First-principles data

| Compound | Space group | Case | Method | Average distance from Ca to its 12 nearest neighbors [angstrom] |
|---|---|---|---|---|
| Sr3Ca3Zn2 | Pmmm | 1 + 1 superlattice | r²SCAN | 3.851 |